First-principles data

α-cristobalite SiO2(101) with 2.4 OSiMe3 and 2.4 OH per nm², C atom (in a molecule with no bond to the surface; bonded to 3 H and N; one of 8 alike) of intact adsorbed Zr(NMe2)4, coverage 0.61 per nm² | r2SCAN ΔSCF on r2SCAN+rVV10 geometries (remark: its lab check passed, but had no case like this; one of several forms of this termination) | core-level C 1s binding energy (from the vacuum level of the adsorbate-free surface, calibrated to one measured line): 290.10 eV
bare monoclinic HfO2(001), C atom (bonded to 3 H and Al; C-Al 1.98 Å) of intact adsorbed AlMe3, coverage 0.95 per nm² | HSE06 ΔSCF on r2SCAN+rVV10 geometries (remark: its lab check passed, but had no case like this; the surface is metastable, as it has a lower form; at best metastable, as a reacted form is lower) | core-level C 1s binding energy (from the vacuum level of the adsorbate-free surface, calibrated to one measured line): 288.59 eV